{"formula": "columbium carbide", "sg": "Fm-3m", "case": "Mn interstitial migration", "xc": "r2SCAN", "net atomic charge of Mn from Bader analysis, lowest-energy state [e]": 0.60, "m_Mn, lowest-energy state [Bohr magnetons]": 1.48, "relaxation volume in the lowest-energy state [Å³]": 16.8, "shortest Mn–C interatomic distance in the most stable configuration [Å]": 1.92, "shortest Mn–Nb interatomic distance in the most stable configuration [Å]": 2.32}